Simulation summary

Calculations on a (101) slab of tetragonal CaCoN (calcium cobalt nitride) (P42/mmc) (outermost layer a half layer of Co, subsurface Ca) with r2SCAN yield a surface energy of 1.4 J/m2.
With r2SCAN+U, we obtain for a (110) slab of tetragonal K2NaNiF6 (potassium sodium nickel fluoride) (I4/mmm) (outermost layer a half layer of K, subsurface F) a surface energy of 0.6 J/m2.
Calculations on a (01-12) slab of rhombohedral AgSn2(PO4)3 (R-3c) (outermost layer a half layer of AgO2, subsurface PO2) with r2SCAN yield a surface energy of 0.8 J/m2.
Calculations on a (010) slab of monoclinic K2NaTlO3 (potassium sodium thallium oxide) (P21/c) (outermost layer K, subsurface K and NaTlO) with r2SCAN yield a surface energy of 0.7 J/m2.
With r2SCAN+U, we obtain for a (10-11) slab of rhombohedral NiSnF6 (nickel tin fluoride) (R-3) (outermost layer a half layer of Ni, subsurface F) a surface energy of 0.8 J/m2.
With r2SCAN, we obtain for a (10-10) slab of hexagonal CaGaGe (calcium gallium germanide) (P63/mmc) (outermost layer 0.5 Ca (out of 2 Ca), subsurface Ga (out of GaGe), Ge (out of GaGe), 1.5 Ca (out of 2 Ca) and GaGe) a surface energy of 1.0 J/m2.
Calculations on a (0001) slab of rhombohedral Cr3N2 (chromium nitride) (R-3c) (outermost layer N, subsurface 3 Cr) with r2SCAN yield a surface energy of 1.9 J/m2.
Calculations on a (100) slab of tetragonal ZrTiN2 (zirconium titanium nitride) (P4/mmm) (outermost layer a half layer of ZrN, subsurface TiN) with r2SCAN yield a surface energy of 2.1 J/m2.
Calculations on a (121) slab of orthorhombic YFeO3 (outermost layer O, subsurface 2 O, O and O) with r2SCAN+U yield a surface energy of 1.4 J/m2.
Calculations on the (100) surface of Ca2Mg5Si8O22F2 (C2/m) (ending in 2 O over 5 O, 4 Si and 4 O) with r2SCAN yield a surface energy of 1.0 J/m2.
Calculations on the (110) surface of Ba6Bi3O (Cmc21) (ending in Ba over Bi and Ba) with r2SCAN+rVV10 yield a surface energy of 0.6 J/m2.
Calculations on a (101) slab of olivine LiMgAsO4 (outermost layer a half layer of Li, subsurface 2 O) with r2SCAN yield a surface energy of 0.8 J/m2.
Calculations on the (111) surface of Co4N (Pm-3m) (ending in half a plane of N over 4 Co) with r2SCAN yield a surface energy of 2.0 J/m2.
Calculations on a (100) slab of monoclinic Hf5N2 (hafnium nitride) (C2/c) (outermost layer Hf, subsurface N) with r2SCAN yield a surface energy of 2.3 J/m2.
Calculations on a (11-20) slab of hexagonal Na6MnO4 (sodium manganese oxide) (P63mc) (outermost layer Na (out of NaO), subsurface O (out of NaO) and Na) with r2SCAN+U yield a surface energy of 0.6 J/m2.
Calculations on the (100) surface of Ho5Mg24 (I-43m) (ending in 2 Mg over 2 Ho) with r2SCAN yield a surface energy of 1.0 J/m2.
With r2SCAN, we obtain for the (210) surface of GeF3 (Fm-3m) (ending in F over F and Ge2F2) a surface energy of 0.1 J/m2.
With r2SCAN, we obtain for the (001) surface of Na2S2O7 (P-1) (ending in O over 2 O) a surface energy of 0.2 J/m2.
With r2SCAN, we obtain for a (10-11) slab of rhombohedral VFe4AlSi2 (vanadium iron aluminum silicide) (R-3m) (outermost layer a half layer of Al, subsurface Fe) a surface energy of 3.4 J/m2.
With r2SCAN+rVV10, we obtain for the (01-111) surface of TaSe2 (R-3m) (ending in Se over Se, Ta and Se) a surface energy of 0.4 J/m2.
Calculations on the (110) surface of EuTl3 (Pm-3m) (ending in half a plane of Tl over EuTl) with r2SCAN yield a surface energy of 0.7 J/m2.
Calculations on the (0001) surface of Cs2TcF6 (P-3m1) (ending in Cs over 3 F) with r2SCAN yield a surface energy of 0.1 J/m2.
With r2SCAN, we obtain for a (021) slab of orthorhombic Lu-Sn compound LuSn2 (Cmcm) (outermost layer Sn, subsurface Sn and Lu) a surface energy of 0.9 J/m2.
With r2SCAN, we obtain for a (102) slab of FeB-type YCu (Pnma) (outermost layer 2 Cu, subsurface Y) a surface energy of 1.2 J/m2.
Calculations on a (001) slab of zeta-Nb2O5 (outermost layer O, subsurface O) with r2SCAN yield a surface energy of 0.9 J/m2.
With r2SCAN, we obtain for a (112) slab of tetragonal BaPr2ZnO5 (barium praseodymium zinc oxide) (I4/mcm) (outermost layer a half layer of Zn2O2, subsurface O) a surface energy of 1.1 J/m2.
Calculations on a (0001) slab of rhombohedral Ta-Co compound TaCo3 (R-3m) (outermost layer Ta, subsurface 3 Co) with r2SCAN yield a surface energy of 2.6 J/m2.
Calculations on a (100) slab of orthorhombic Ba2YGaTe5 (barium yttrium gallium telluride) (Cmc21) (outermost layer Ba2YGaTe5, subsurface Ba2YGaTe5) with r2SCAN+rVV10 yield a surface energy of 0.7 J/m2.
With r2SCAN, we obtain for the (114) surface of Hf4Al11Si (Pmmm) (ending in Hf4Al11Si over Hf4Al11Si) a surface energy of 1.3 J/m2.
Calculations on a (101) slab of tetragonal EuCr2As2 (europium chromium arsenide) (I4/mmm) (outermost layer As, subsurface Cr) with r2SCAN yield a surface energy of 1.0 J/m2.
Calculations on the (210) surface of BaBiO3 (Pm-3m) (ending in half a plane of BiO2 over BaO) with r2SCAN yield a surface energy of 0.6 J/m2.
Calculations on a (10-11) slab of hexagonal SrCuAs (strontium copper arsenide) (P63/mmc) (outermost layer a half layer of Sr, subsurface Cu) with r2SCAN yield a surface energy of 0.9 J/m2.